Calculated properties

- wurtzite AlN (P63mc), S on N's site next to a vacancy of Al, charge 0, spin 1, about Cs symmetry, nucleus: Al with 4 N at 1.88 to 1.89 Å, 1.89 Å from the atom with the most spin, mean of 2 alike: DD-PBE0 on HSE06 geometries (remark: the isotropic part lacks core polarization) isotropic ²⁷Al hyperfine coupling a -12.7 MHz, axial ²⁷Al hyperfine coupling b (A∥ = a + 2b) 0.62 MHz
- alpha-Al2O3, Li_Al, charge -1, spin 1/2, about C1 symmetry, nucleus: Al with 6 O at 1.83 to 1.97 Å, 1.87 Å from the atom with the most spin: HSE06 hybrid DFT (remark: the isotropic part lacks core polarization) isotropic ²⁷Al hyperfine coupling a -24.2 MHz, axial ²⁷Al hyperfine coupling b (A∥ = a + 2b) 1.17 MHz